DFT results

Compound & Case & Method & Bader charge of the reacting La atom at the transition state [e] & Bader charge of the reacting H atom at the transition state [e] \\
\hline
clean (0001)-oriented surface of La2O3 in the hexagonal phase & ligand transfer O* + Hacac → O-H* + acac*, which hands acac to a top La atom (originally bonded to 6 O), 1.20 nm² cell & r2SCAN+rVV10 & 2.11 & 0.66 \\